Crystal, System, Functional, Remark, est. post-escape outward K.E. of OSiF2(OH) (recoil energy 12.48 eV) [eV]
"α-cristobalite SiO2(101), 4.9 nm⁻² F, + 3.7 nm⁻² HF", "recoil ejection of OSiF2(OH) from the surface, kick along the outward normal to the group OSiF2(OH) as a whole, which has 1 O-Si bond to the surface and whose O lies 2.60 Å below the highest atom, 1.63 nm² cell at 0 K", r2SCAN molecular dynamics, not checked against measurements, 0.16